Simulation summary

Compound	Symmetry	experiment	Functional	Theoretical VBM–CBM gap [eV]
Cd4P2Cl3	#205	Cd4P2Cl3 (phase not stated): optical gap 2.21 eV (UV-visible absorption)	HSE	2.3
Mg7O6(OH)2	#164	-	DD-r2SCANH	8.3